First-principles data

CsRb3NaH5 (P4/nmm) by r²SCAN+rVV10 → density 2.79 g cm⁻³, decomposition energy (negative if stable) 6 meV/atom, cohesive energy 1.89 eV/atom
cubic CuAl (Pm-3m) by r²SCAN → density 5.82 g cm⁻³, decomposition energy (negative if stable) 69 meV/atom, cohesive energy 3.91 eV/atom, DOS at the Fermi level 0.26 per eV per atom; vs measured: CuAl (body-centered orthorhombic): density = 5.13 g/cm³
trigonal Bi2SeS2 (P3m1) by r²SCAN → density 6.53 g cm⁻³, decomposition energy (negative if stable) 15 meV/atom, cohesive energy 3.02 eV/atom
tetragonal Zr4TiTe4 (I4/m) by LDA → density 7.34 g cm⁻³, DOS at the Fermi level 0.62 per eV per atom
orthorhombic Li2Tl2SiTe4 (Ibam) by r²SCAN+rVV10 → density 5.84 g cm⁻³, decomposition energy (negative if stable) 18 meV/atom, cohesive energy 3.08 eV/atom
tetragonal NbFeRh2 (P4/mmm) by r²SCAN → density 10.13 g cm⁻³, cohesive energy 5.83 eV/atom, DOS at the Fermi level 0.58 per eV per atom
LiPd7 (Fm-3m) by r²SCAN → density 10.70 g cm⁻³, decomposition energy (negative if stable) -18 meV/atom, cohesive energy 3.95 eV/atom, DOS at the Fermi level 1.12 per eV per atom
Pb4Bi2O7 (Fmm2) by r²SCAN+rVV10 → density 9.01 g cm⁻³, decomposition energy (negative if stable) 69 meV/atom, cohesive energy 4.11 eV/atom
tetragonal LiPbBi2 (P4/mmm) by r²SCAN → density 9.50 g cm⁻³, decomposition energy (negative if stable) 78 meV/atom, cohesive energy 2.38 eV/atom, DOS at the Fermi level 0.43 per eV per atom
triclinic Na2Be3Al2F14 (P1) by r²SCAN+rVV10 → density 2.45 g cm⁻³, decomposition energy (negative if stable) 19 meV/atom, cohesive energy 5.19 eV/atom
Lu4PbC2Sb (P-6m2) by r²SCAN+rVV10 → density 10.75 g cm⁻³, decomposition energy (negative if stable) 13 meV/atom, cohesive energy 5.75 eV/atom, DOS at the Fermi level 0.31 per eV per atom
hexagonal BaMg3Zn2 (P6/mmm) by r²SCAN → density 3.75 g cm⁻³, decomposition energy (negative if stable) 24 meV/atom, cohesive energy 1.82 eV/atom, DOS at the Fermi level 0.61 per eV per atom
tetragonal Zr2GaSb3 (P-4m2) by r²SCAN → density 7.57 g cm⁻³, decomposition energy (negative if stable) -23 meV/atom, cohesive energy 4.30 eV/atom, DOS at the Fermi level 0.32 per eV per atom
Li3VO4 (Pmn21) by r²SCAN → density 2.69 g cm⁻³, decomposition energy (negative if stable) -154 meV/atom, cohesive energy 5.15 eV/atom
cubic La7Lu (Fm-3m) by r²SCAN+rVV10 → density 6.81 g cm⁻³, cohesive energy 4.26 eV/atom, DOS at the Fermi level 1.40 per eV per atom
hexagonal Ca2Tl (P6_3/mmc) by r²SCAN → density 5.00 g cm⁻³, decomposition energy (negative if stable) 39 meV/atom, cohesive energy 2.49 eV/atom, DOS at the Fermi level 1.16 per eV per atom
rhombohedral ordered AgTe0.25S1.75 (R3) by PBEsol → density 5.41 g cm⁻³, DOS at the Fermi level 0.47 per eV per atom
tetragonal NaGaGe (P4/nmm) by r²SCAN → density 4.27 g cm⁻³, cohesive energy 2.79 eV/atom, DOS at the Fermi level 0.167 per eV per atom
LiInS2 (Pmc21) by r²SCAN → density 3.38 g cm⁻³, decomposition energy (negative if stable) -62 meV/atom, cohesive energy 3.60 eV/atom; vs measured: LiInS2 (Pna21): density = 3.44 g/cm³ (single crystal, annealed, rose-coloured)
K2ZnTe2 (Ibam) by r²SCAN+rVV10 → density 3.81 g cm⁻³, decomposition energy (negative if stable) -51 meV/atom, cohesive energy 2.74 eV/atom
monoclinic ZrP2S7 (C2) by r²SCAN+rVV10 → density 2.37 g cm⁻³, cohesive energy 4.16 eV/atom
NaBa2O (Cmme) by r²SCAN → density 2.87 g cm⁻³, decomposition energy (negative if stable) -34 meV/atom, cohesive energy 3.42 eV/atom, DOS at the Fermi level 0.50 per eV per atom
tetragonal OsBe2 (I4/mmm) by r²SCAN → density 11.34 g cm⁻³, decomposition energy (negative if stable) 222 meV/atom, cohesive energy 5.34 eV/atom, DOS at the Fermi level 0.52 per eV per atom
trigonal LaGeAsO6 (P312) by r²SCAN → density 5.74 g cm⁻³, decomposition energy (negative if stable) 47 meV/atom, cohesive energy 5.38 eV/atom
BaZn2V2O8 (P-3) by r²SCAN → density 3.80 g cm⁻³, decomposition energy (negative if stable) 1 meV/atom, cohesive energy 5.34 eV/atom
trigonal Na2ThCl6 (P-31m) by r²SCAN+rVV10 → density 3.31 g cm⁻³, decomposition energy (negative if stable) 26 meV/atom, cohesive energy 4.20 eV/atom
cubic Er3Sc (Pm-3m) by r²SCAN → density 7.79 g cm⁻³, DOS at the Fermi level 1.41 per eV per atom
orthorhombic ScGeB (Cmcm) by r²SCAN → density 4.98 g cm⁻³, decomposition energy (negative if stable) 290 meV/atom, cohesive energy 5.15 eV/atom, DOS at the Fermi level 0.51 per eV per atom
orthorhombic CdSiP2 (cadmium silicon phosphide) (Pna2_1) by r²SCAN+rVV10 → density 3.98 g cm⁻³, decomposition energy (negative if stable) -81 meV/atom, cohesive energy 3.59 eV/atom; vs measured: CdSiP2 (chalcopyrite, I-42d): density = 3.97 g/cm³ (pycnometric)
monoclinic LaPb2Sn2 (C2/m) by r²SCAN+rVV10 → density 9.13 g cm⁻³, decomposition energy (negative if stable) 118 meV/atom, cohesive energy 3.83 eV/atom, DOS at the Fermi level 0.62 per eV per atom
NaYF4 (P4/mmm) by r²SCAN → density 3.99 g cm⁻³, decomposition energy (negative if stable) 19 meV/atom, cohesive energy 5.44 eV/atom; vs measured: NaYF4 (β, fluorite structure, Fm-3m): density = 3.87 g/cm³ (298 K)
Pb2MgWO6 (R-3) by r²SCAN → density 9.41 g cm⁻³, decomposition energy (negative if stable) 7 meV/atom, cohesive energy 5.33 eV/atom; vs measured: Pb2MgWO6 (C2221): density = 9190 kg/m³